r2SCAN gives the (010) surface plane of Mo₃V₂Ta₃ (Immm, no. 71) (thickness t = 11.2 Å) a D(E) averaged from about 0.2 eV below to about 0.2 eV above E_F of 0.904 states/eV per atom.
HSE06 gives the neutral titanium vacancy in Ir₃TiCa₂ (P6₃/mmc, no. 194) (cell size N_atoms = 36) a D(E) averaged from about 0.4 eV below to about 0.4 eV above E_F of 0.455 states/eV per atom.
HSE06 gives Mg substituting for Zn in CaPtZnAl2 (I4mm) (1 in 9) an energy of substitution of 0.62 eV.
vdW-DF3-opt1 predicts that neutral antisite magnesium on the zinc sublattice (15-fold site) in Zn₆Cu₆Mg (P6/mmm, no. 191) (39-atom supercell, elemental reference states) (remark: doubtful: it includes the strain energy of another functional's geometry) has a formation energy of -0.27 eV.
PBEsol predicts that the (010) surface plane of SnAuSbTe₃ (P2₁/m, no. 11) (thickness t = 4.3 Å) has an ionization energy of 4.82 eV.
HSE06 gives Ni₂UAs₂ (P4/nmm, no. 129) a theoretical band gap of 0.00 eV.
HSE06 predicts that ruthenium at the cobalt position in Pd₅Co (R32, no. 155) (1-in-4 replacement) has a D(E) averaged from about 0.4 eV below to about 0.4 eV above E_F of 0.571 states/eV per atom, a spin polarization near the Fermi level of -48.17 %, a total magnetic moment per cell of 15.76 μB and a largest local spin magnetic moment μ_spin of 2.755 μB.
rVV10 gives a free-standing 2D crystal of Bi₂Sb₄SeTe₈ (C2/m, no. 12) (1 ML) an ionization energy of 5.24 eV.
HSE06 gives Hf3ZrO8 (P-42m) an E_form of -3.57 eV per atom.
r2SCAN gives the neutral ruthenium vacancy (next to 1 Al and 7 Ti) in AlRu₆Ti₅ (Immm, no. 71) (cell size N_atoms = 24) a D(E) averaged from about 0.4 eV below to about 0.4 eV above E_F of 0.456 states/eV per atom.
r2SCAN predicts that the neutral aluminum vacancy in AlGaHf₄N₂ (P-6m2, no. 187) (cell size N_atoms = 32) has a D(E) averaged from about 0.4 eV below to about 0.4 eV above E_F of 0.383 states/eV per atom.
PBEsol predicts that the (110) surface plane of Pt₅Rh (P4/mmm, no. 123) (thickness t = 5.8 Å) has an E_surf of 2.34 J/m².
HSE06 predicts that the (010) surface of K2PdS2 (Cmc21) (5.7 Å film) has a CBM depth below vacuum of 1.31 eV.
r2SCAN gives a neutral Pb vacancy (site 2 of 4) in Pb4S3Se (Cmmm) (32-atom cell, from the pure elements) a formation energy of 2.67 eV.
sX-LDA predicts that the (110) surface plane of SnRbCl₂I (P-1, no. 2) (thickness t = 18.4 Å) has an ionization energy of 6.57 eV.
HSE06 gives zirconium at the hafnium position in Hf₆O (R-3, no. 148) (1-in-24 replacement) a D(E) averaged from about 0.4 eV below to about 0.4 eV above E_F of 0.348 states/eV per atom.
r2SCAN predicts that niobium at the zinc position in wurtzite zinc monoxide (1-in-18 replacement) (remark: doubtful: the moment doesn't fit the electron count, so bands are partly filled on this k-mesh) has a total magnetic moment per cell of 2.037 μB and a largest local spin magnetic moment μ_spin of 1.479 μB.
r2SCAN predicts that Cr₂Sr₃O₈ (C2, no. 5) has a largest local spin magnetic moment μ_spin of 0.817 μB.
r2SCAN predicts that boron at the carbon position (next to 3 Ti and 3 W) in Ti₂WZr₂C₅ (R3m, no. 160) (1-in-20 replacement) has an energy of substitution of -0.05 eV.
HSE03 gives dimagnesium tricarbide (C2/m, no. 12) a theoretical band gap of 2.18 eV.
HSE06 gives the (100) surface plane of Al₂CaTe₄ (I422, no. 97) (thickness t = 8.0 Å) a CBM depth below vacuum of 3.45 eV.
PBEsol predicts that ZrSr₅BaO₈ (Immm, no. 71) has an E_form of -2.98 eV per atom.
HISS gives the (10-10) surface of Mo2GaC MAX phase (P63/mmc) (7.9 Å film) (remark: doubtful: it includes the strain energy of another functional's geometry) an E_surf of 2.93 J/m².
HSE06 predicts that the (001) surface plane of Nb₂Ti₃ (I4/mmm, no. 139) (thickness t = 7.3 Å) has a theoretical band gap of 0.00 eV.